First-principles data

LaGeSe3 (space group P21/c), (100) surface; DFT-r2SCAN; surface formation energy 0.37 J/m2
AgZnAl (space group Amm2); DFT-r2SCAN; formation energy from the elements 0.00 eV atom⁻¹
1T'-molybdenum(IV) telluride; r²SCAN+rVV10; ρ 7.46 g/cc; energy relative to the most stable decomposition products 15 meV atom⁻¹; cohesive energy 3.96 eV atom⁻¹; total density of states (TDOS) at EF 0.21 per eV per atom [measured: density 7.67 g/cm³ (β, monoclinic); MoTe2 (P63/mmc): cohesive energy 4.05 eV per atom (heats of formation)]
Bi3SbTe6 (space group P2_1/m), (10-2) face; DFT-r2SCAN; surface formation energy 0.08 J/m2